{"formula": "VHfTaSe6", "sg": "P3m1", "case": "+1.5% biaxial strain in the (0001) plane", "xc": "PBE+D3(BJ)", "cell length a [Å]": 3.569, "lattice parameter c [Å]": 17.80, "mass density [g/cm³]": 7.479, "average distance from each atom to its closest neighbor [Å]": 2.595, "shortest Se–neighbor distance in the first coordination shell [Å]": 2.525, "distance from selenium to the furthest atom in its first coordination sphere [Å]": 2.644}
{"formula": "InAlNSb", "sg": "P3m1", "xc": "PET-OMat-S (machine-learned potential)", "polycrystalline shear modulus in the Voigt-Reuss-Hill approximation [GPa]": 18.81, "isotropic Young's modulus in the Voigt–Reuss–Hill (VRH) scheme [GPa]": 51.43, "elastic stiffness constant C11 [GPa]": 86.61, "elastic stiffness constant C12 [GPa]": 58.38, "elastic stiffness constant C13 [GPa]": 40.44, "elastic stiffness constant C33 [GPa]": 131.1}